InAl$_2$Sb$_3$ (P3m1) was studied in PBEsol, where its softest optical mode frequency at q = 0 (negative if unstable) equals 36.04 cm-1.